DFT results

r²SCAN+rVV10//rev-vdW-DF2 run on *CH₃N(CH₃)CH₂CH₂ → *CH₃N(CH₃)CHCH₂ + *H on Ni₂Al₃(101̄1) (Al-terminated) (remark: not checked against measurements) finished: reaction energy relative to isolated adsorbed species, without coadsorbate interactions = -0.05 eV
RPBE//rev-vdW-DF2 run on reaction dmap* → CH3N(CH3)CH2C(CH3)O* + H* on Al/Ni-terminated NiAl(110) precovered with 2.4 dmap per nm², 1.64 nm² cell, dmap: 1-dimethylamino-2-propoxide (remark: not checked against measurements; the layer rearranges into a higher form than its reference, and a lower one may exist; the layer rearranges into a lower form than its reference; the layer has a lower arrangement that the search missed) finished: reaction energy relative to isolated adsorbed species, without coadsorbate interactions = -0.11 eV
optB88-vdW//rev-vdW-DF2 run on the reaction Rh(acac)3* → Rh(acac)2* + acac* on Al/Rh-terminated RhAl(110), acac: acetylacetonate (remark: this method puts whole depositions too far uphill) finished: reaction energy relative to isolated adsorbed species, without coadsorbate interactions = -1.84 eV
RPBE//rev-vdW-DF2 run on surface reaction CH₃CHCHC_ads → CH₃CCHC_ads + H_ads on CoSi₂(110), Co/Si termination (remark: not checked against measurements) finished: reaction energy relative to isolated adsorbed species, without coadsorbate interactions = 0.29 eV
optB88-vdW//rev-vdW-DF2 run on the reaction ScI* → Sc* + I* on Sc/Si-terminated ScSi(010) (axes c < a < b) (remark: this method puts whole depositions too far uphill) finished: reaction energy relative to isolated adsorbed species, without coadsorbate interactions = 0.36 eV
optB88-vdW//rev-vdW-DF2 run on cyclo[C(CHCHO)CHCHCHCH]* + O* → cyclo[C(CHCO)CHCHCHCH]* + OH* on Rh(100) (remark: not checked against measurements) finished: reaction energy relative to isolated adsorbed species, without coadsorbate interactions = -0.02 eV
r²SCAN+rVV10//rev-vdW-DF2 run on RuAl(110) surface reaction AlH(N(CH₃)₂) → Al(N(CH₃)₂) + H (Al/Ru termination, all species adsorbed) (remark: this method puts whole depositions too far uphill; the slab's lower magnetic state isn't used) finished: reaction energy relative to isolated adsorbed species, without coadsorbate interactions = 0.10 eV
r²SCAN+rVV10//rev-vdW-DF2 run on the reaction ZrCpCl3* + AlH2* → ZrCpCl2* + AlH2Cl* on Al-terminated D023-ZrAl3(110) (remark: this method puts whole depositions too far uphill) finished: reaction energy relative to isolated adsorbed species, without coadsorbate interactions = -0.73 eV
HSE06-D3(BJ)//r²SCAN+rVV10 run on Cl/Ge(001)-(2×1), Cl-covered everywhere but the reaction site, reaction I* + H* → HI(g) (recombinative desorption) at the two atoms of one dimer (Ge-I and Ge-H), lateral cell area of 2.56 nm² (remark: not checked against measurements) finished: reaction energy with products at infinite separation = 2.36 eV
r²SCAN+rVV10 run on BPSG with an atomic ratio B:P:Si = 3:2:14 (modeled as Si₂₈B₆P₄O₇₅), reaction P-O + H2S → P-SH + H-O of one molecule with one P-O bond, 3-bond average, typical sites (remark: this method missed its lab check on reaction energies; the glass is a bond-switching model) finished: energy change on reaction, starting from the free gas and the gas-free glass (negative when favoured) = 0.62 eV
RPBE//r²SCAN+rVV10 run on (101) surface of α-cristobalite SiO₂ with 4.9 Q³ silanols per nm², reaction Zn-O-H* + LaCp3 → Zn-O-La(C5H5)2* + CpH (next cycle's ligand exchange; following O-H* + ZnMe2 → O-ZnMe* + CH4 and then O-ZnMe* + H2O → O-Zn(OH)* + CH4; the grafted Zn is bonded to one O and one OH of the surface), lateral cell size 1.63 nm² (remark: not checked against measurements; other bonds change too) finished: overall reaction energy ΔE (isolated reactants → isolated products) = -0.38 eV, reaction energy ΔEr before product desorption, referenced to the separated reactants = -0.20 eV, E_des of the gas-phase product = -0.18 eV
optB88-vdW//rev-vdW-DF2 run on the reaction NH3* → NH2* + H* on Mo(321) precovered with 1.8 acac per nm², 1.67 nm² cell, acac: acetylacetonate (remark: not checked against measurements; the layer has a lower arrangement that the search missed) finished: reaction energy relative to isolated adsorbed species, without coadsorbate interactions = -1.26 eV